Q: What does PBEsol give for MgZnSe2 (Cm)?
A: The energy of formation is -0.92 eV per atom.

Q: What does r2SCAN give for La2Te2S (P-3m1)?
A: The energy of formation is -1.89 eV per atom.